Computed values

| formula | theory | activation barrier from the separately adsorbed reactants [eV] |
|---|---|---|
| the reaction CH3CH2OH* + Br* → CH3CH2O* + HBr* on Mo(110) | RPBE//rev-vdW-DF2 | 1.45 |
| CH2CC* + O* → CHCC* + OH* step on the (211) surface of Rh | RPBE//rev-vdW-DF2 | 1.55 |